Computed values

Si–N bond cleavage by H$_{3}$PO$_{4}$ together with H$_{3}$O⁺ in the silicon nitride cluster model Si(NH$_{2}$)$_{3}$-NH$_{2}$ in aqueous solution (associative route in 1 M pre-associated etchant with 3 extra explicit solvent waters) was studied in ωB97M-V/SMD//B3LYP-D4 (remark: this method missed its lab check), where its relative free energy ΔG of the adduct IM5 at 25 °C (separated reactants taken as zero) equals -187.6 kJ mol⁻¹.
gaseous CrO3 (name: chromium trioxide) was studied in G0W0@ωB97X-D3(BJ)//ωB97X-D3(BJ) (remark: not checked against measurements), where its binding energy of occupied level 1 counted down from the HOMO, degenerate levels counted once equals 11.9 eV, its binding energy of occupied level 2 counted down from the HOMO, degenerate levels counted once equals 12.6 eV, its binding energy of occupied level 3 counted down from the HOMO, degenerate levels counted once equals 13.0 eV, its binding energy of occupied level 4 counted down from the HOMO, degenerate levels counted once equals 14.8 eV, its binding energy of occupied level 5 counted down from the HOMO, degenerate levels counted once equals 15.8 eV and its binding energy of occupied level 6 counted down from the HOMO, degenerate levels counted once equals 29.1 eV.
CH$_{2}$CCHCCH_ads on iridium (100) was studied in detailed balance with unit sticking on optB88-vdW//rev-vdW-DF2 (remark: the same calculation in rev-vdW-DF2 missed its lab check on binding energies), where its log10 of the thermal desorption rate constant k$_{des}$ in s⁻¹ at 200 °C equals -37.5, its log10 of the thermal desorption rate constant k$_{des}$ in s⁻¹ at 300 °C equals -27.4 and its log10 of the thermal desorption rate constant k$_{des}$ in s⁻¹ at 400 °C equals -20.3.
A Na$_{\mathrm{Al}}$ center in aluminium nitride (N↑ − N↓ equivalent to 1 μB at q = -1 and 0 μB at q = -2) was studied in r2SCAN (remark: this method missed its lab check), where its (-/2-) charge transition level above the VBM equals 1.38 eV and its (-/2-) charge transition level below the CBM equals 3.52 eV.